Task: estimate the r²SCAN+rVV10 result for Ta(NMe2)5 adsorbed on hydroxylated rutile SnO2(110), with 4.7 terminal OH and 4.7 bridging OH per nm² (coverage 0.78 per nm², intact) (remark: the gap nearly closes, so it's sensitive to the cell and method).
Answer: d$_{min}$(Ta_ads···O_surf), nonbonded 3.69 Å and largest change in tantalum-nitrogen bond length on adsorption 0.020 Å